Ba$_{3}$Pd$_{2}$Zn$_{2}$ [#71] by DFT-PBEsol => DOS within ~0.2 eV of E$_{F}$ 0.584 states/eV per atom